DFT results

## BiSb3P4S4 (P1)
MACE-MPA-0+D3(BJ) (machine-learned potential) results
isotropic shear modulus μ (Hill approximation): 13.36 GPa
Hill-averaged Young's modulus: 33.61 GPa
Poisson's ratio (Hill): 0.259

## Tl2PbGe2Te4 (C2/m)
HSE results
calculated E_g^dir: 1.078 eV